Simulation summary

B2GP-PLYP-D3(BJ)//ωB97X-D3(BJ) gives dissociative electron attachment to gas-phase TaClBr yielding Cl⁻ and TaBr (remark: not checked against measurements; includes a large, rough spin-orbit shift; a ground state's spin is unsure; spin-contaminated) a thermochemical threshold energy at 0 K of 1.68 eV.

CCSD(T)//ωB97X-D3(BJ) predicts that the gas-phase dissociative electron attachment e⁻ + SiF3(NMe2) → SiF3⁻ + NMe2 (remark: not checked against measurements) has a thermochemical threshold energy at 0 K of 2.21 eV.

r2SCAN-D4//ωB97X-D3(BJ) predicts that electron-impact cracking of MoCl(CO)5 gas to Mo(CO)5⁺ + Cl + 2e⁻ (remark: not checked against measurements) has a thermochemical threshold energy at 0 K of 11.06 eV.

ωB97M-V//ωB97X-D3(BJ) predicts that the gas-phase dissociative electron attachment e⁻ + CH2I2 → CHI2⁻ + H (remark: not checked against measurements) has a thermochemical threshold energy at 0 K of 2.21 eV.